First-principles data

| Compound | Space group | lab value | Theory | Result |
|---|---|---|---|---|
| rubidium lithium oxide (RbLiO) | Pnma, No. 62 | - | r²SCAN | density 3.56 g/cc; energy above the convex hull of competing phases 0 meV/atom; energy of cohesion 3.24 eV per atom |
| Na2Sn(OH)6 | R-3 | density 3.03 g/cm³ (given as specific gravity) | r²SCAN+rVV10 | density 3.19 g/cc; energy above the convex hull of competing phases 9 meV/atom; energy of cohesion 3.91 eV per atom |
| LuZnGa intermetallic | P63mc, No. 186 | - | r²SCAN | density 9.17 g/cc; energy above the convex hull of competing phases -82 meV/atom; energy of cohesion 3.50 eV per atom; total DOS at the Fermi energy 0.14 per eV per atom |
| magnesium vanadium selenide (MgV2Se4) | I41/amd, No. 141 | - | r²SCAN | density 4.68 g/cc; energy above the convex hull of competing phases 62 meV/atom; energy of cohesion 4.10 eV per atom |
| LuCdGa intermetallic | P63mc, No. 186 | - | r²SCAN | density 9.31 g/cc; energy above the convex hull of competing phases 36 meV/atom; energy of cohesion 3.23 eV per atom; total DOS at the Fermi energy 0.14 per eV per atom |
| thallium neptunium oxide (TlNp2O6) | P4/nmm, No. 129 | - | r²SCAN | density 8.24 g/cc; energy of cohesion 5.85 eV per atom |
| KMnScF6 | P4/nmm | - | r²SCAN+U | density 2.99 g/cc; energy above the convex hull of competing phases 3 meV/atom |
| ilmenite iron(II) titanate | - | density 4.75 g/cm³ (ilmenite, specific gravity of mineral) | GGA-PBE | density 4.80 g/cc; energy above the convex hull of competing phases 72 meV/atom; energy of cohesion 6.11 eV per atom; total DOS at the Fermi energy 0.48 per eV per atom |
| Hf2CrRe3 | P63/mmc | - | GGA-PBE | density 15.99 g/cc; energy above the convex hull of competing phases -32 meV/atom; energy of cohesion 7.09 eV per atom; total DOS at the Fermi energy 0.99 per eV per atom |
| MoGeSi | Pnma, No. 62 | - | r²SCAN | density 7.32 g/cc; energy above the convex hull of competing phases -7 meV/atom; energy of cohesion 5.04 eV per atom; total DOS at the Fermi energy 0.10 per eV per atom |
| LiCo6SbN2 | Fm-3m, No. 225 | - | r²SCAN | density 7.78 g/cc; energy above the convex hull of competing phases 145 meV/atom; energy of cohesion 4.18 eV per atom; total DOS at the Fermi energy 0.31 per eV per atom |
| LiNiVO4 (lithium nickel vanadate) | Imma, No. 74 | LiNiVO4 (spinel, Fd-3m): density 4.328 g/cm³ (X-ray density) | r²SCAN+U | density 4.36 g/cc |
| CuC4N3 | Ima2 | - | r²SCAN+rVV10 | density 2.37 g/cc; energy above the convex hull of competing phases 445 meV/atom; energy of cohesion 5.74 eV per atom |
| potassium barium vanadium fluoride (K2Ba2V3F12) | P-3, No. 147 | - | r²SCAN+U | density 4.33 g/cc |
| lutetium technetium oxide (Lu2TcO5) | C2/m, No. 12 | - | r²SCAN | density 8.66 g/cc; energy of cohesion 6.70 eV per atom |
| VOs2 intermetallic | P-6, No. 174 | - | r²SCAN | density 17.22 g/cc; energy of cohesion 7.06 eV per atom; total DOS at the Fermi energy 0.74 per eV per atom |